Calculated properties

compound, symmetry, case, theory, remark, result
PtCo3Si8, "C2/m, No. 12", using the Co3NiSi8 cell parameters, DFT (LDA), -, density of states within about 0.4 eV of the Fermi energy 0.254 states/eV per atom
In2Au4Rb, "I4/mcm, No. 140", uniaxially strained by +1.6% along [001], DFT-PBEsol, doubtful, density of states within about 0.4 eV of the Fermi energy 0.359 states/eV per atom; strain-induced change in total energy 1.261 meV atom⁻¹
Mo7CrN8, Pmm2, "+2.4% biaxial strain in the (001) plane, other dimensions held", DFT (LDA), -, density of states within about 0.4 eV of the Fermi energy 0.506 states/eV per atom
WTaSe2Te2, "P3m1, No. 156", -0.75% (0001) biaxial strain, DFT (LDA), doubtful, density of states within about 0.4 eV of the Fermi energy 0.480 states/eV per atom
GeWO5, Pmma, "+1.5% uniaxial strain along [100], other dimensions held", DFT (LDA), doubtful, density of states within about 0.4 eV of the Fermi energy 0.165 states/eV per atom
AlB5P6, "P-62m, No. 189", -, DFT (LDA), doubtful, density of states within about 0.4 eV of the Fermi energy 0.065 states/eV per atom
Al3Hf2C4, "P63/mmc, No. 194", sheared by +5.4% between the [0001] and [1-100] axes, DFT-PBEsol, -, density of states within about 0.4 eV of the Fermi energy 0.101 states/eV per atom; strain-induced change in total energy 18.52 meV atom⁻¹; τ_shear 9.482 GPa
W3Hf3C5, "Cm, No. 8", +0.5% (001) biaxial strain, DFT-r2SCAN, -, density of states within about 0.4 eV of the Fermi energy 0.349 states/eV per atom; strain-induced change in total energy 0.877 meV atom⁻¹; half-trace of the in-plane stress tensor (compression negative) 2.389 GPa
MoSi2C3, "P3m1, No. 156", +1% (0001) biaxial strain, WC, -, density of states within about 0.4 eV of the Fermi energy 0.346 states/eV per atom; strain-induced change in total energy 3.254 meV atom⁻¹; half-trace of the in-plane stress tensor (compression negative) 4.609 GPa
Mo3NbO8, P2/m, -, DFT-PBE, -, density of states within about 0.4 eV of the Fermi energy 0.457 states/eV per atom; degree of spin polarisation around E_F 44.76 %
W2C, Pbcn, -, DFT-PBEsol, -, density of states within about 0.4 eV of the Fermi energy 0.470 states/eV per atom
MoZrTi2S8, "C2/m, No. 12", -, LAK, -, density of states within about 0.4 eV of the Fermi energy 0.376 states/eV per atom
Sr5Zr3Si8, C2, -, SCAN, -, density of states within about 0.4 eV of the Fermi energy 0.612 states/eV per atom
Fe2Ba3O5Se, "P4/mmm, No. 123", using the Ba3Fe2O5Te cell parameters, r2SCAN+rVV10, -, density of states within about 0.4 eV of the Fermi energy 0.237 states/eV per atom; degree of spin polarisation around E_F -48.89 %; maximum local spin moment 3.912 Bohr magnetons
Ta2Hf3S6Se4, "P3m1, No. 156", +1.2% (0001) biaxial strain, PBE+D3(BJ), -, density of states within about 0.4 eV of the Fermi energy 0.302 states/eV per atom; strain-induced change in total energy 3.023 meV atom⁻¹; half-trace of the in-plane stress tensor (compression negative) 1.980 GPa
VTa2C3, "C2/c, No. 15", -, DFT-PBEsol, -, density of states within about 0.4 eV of the Fermi energy 0.437 states/eV per atom; energy difference ΔE with respect to the Immm ordered configuration -1.572 meV atom⁻¹
Co3NiSi8, Cmmm, "-4.5% biaxial strain in the (001) plane, other dimensions held", DFT-PBE, -, density of states within about 0.4 eV of the Fermi energy 0.245 states/eV per atom
Pt3TiSe8, "C2/m, No. 12", +1.2% (100) biaxial strain, rev-vdW-DF2, -, density of states within about 0.4 eV of the Fermi energy 0.356 states/eV per atom; strain-induced change in total energy 2.579 meV atom⁻¹; half-trace of the in-plane stress tensor (compression negative) 1.603 GPa
Ru4IrCu3Al6, Amm2, +1.5% shear strain between [001] and [010], DFT-r2SCAN, -, density of states within about 0.4 eV of the Fermi energy 0.451 states/eV per atom; strain-induced change in total energy 0.566 meV atom⁻¹; τ_shear 0.918 GPa
NbTi2N3, "Pmmm, No. 47", -, vdW-DF, -, density of states within about 0.4 eV of the Fermi energy 0.451 states/eV per atom
MoWN2, "P3m1, No. 156", "(0001) in-plane biaxial strain of +1.5%, no out-of-plane cell relaxation", DFT-r2SCAN, -, density of states within about 0.4 eV of the Fermi energy 0.385 states/eV per atom
Co6Nb7 μ phase, -, -, revPBE, -, density of states within about 0.4 eV of the Fermi energy 1.059 states/eV per atom
Sn3Cu2Au, "Cm, No. 8", +1.5% (001) biaxial strain, DFT (LDA), -, density of states within about 0.4 eV of the Fermi energy 0.370 states/eV per atom
Ag3Ir3Mo2W4, "Pm, No. 6", -3% (001) biaxial strain, DFT-r2SCAN, -, density of states within about 0.4 eV of the Fermi energy 0.584 states/eV per atom; strain-induced change in total energy 45.40 meV atom⁻¹; half-trace of the in-plane stress tensor (compression negative) -15.30 GPa
VTa2MoO8, "Cm, No. 8", +1% (001) biaxial strain, DFT-r2SCAN, -, density of states within about 0.4 eV of the Fermi energy 0.234 states/eV per atom; degree of spin polarisation around E_F -4.47 %; maximum local spin moment 1.564 Bohr magnetons
Mo4AlC3, P63/mmc, +3% uniaxial strain along [11-20], DFT-PBEsol, -, density of states within about 0.4 eV of the Fermi energy 0.629 states/eV per atom; strain-induced change in total energy 7.546 meV atom⁻¹; axial stress under uniaxial loading (tensile positive) 6.707 GPa
Pt2Co3Si10, "I4/mmm, No. 139", -1% (100) biaxial strain, DFT-r2SCAN, -, density of states within about 0.4 eV of the Fermi energy 0.212 states/eV per atom; strain-induced change in total energy 2.909 meV atom⁻¹; half-trace of the in-plane stress tensor (compression negative) -3.300 GPa
Td-WTe2, -, -, MS2, -, density of states within about 0.4 eV of the Fermi energy 0.249 states/eV per atom
HfZrMo4N6, P3m1, -, WC, -, density of states within about 0.4 eV of the Fermi energy 0.390 states/eV per atom
In3NAsSb, "P3m1, No. 156", under 1.5 GPa pressure, DFT-PBEsol, -, density of states within about 0.4 eV of the Fermi energy 0.153 states/eV per atom
MoFe2, "P63/mmc, No. 194", -, DFT-PBE, doubtful, density of states within about 0.4 eV of the Fermi energy 1.200 states/eV per atom; degree of spin polarisation around E_F 10.34 %; maximum local spin moment 1.203 Bohr magnetons
Mg2VO4, Fd-3m, spins ferromagnetic, LAK, "doubtful: the average over energy may be far from the value at the Fermi level itself, and can even change the other way", density of states within about 0.4 eV of the Fermi energy 0.365 states/eV per atom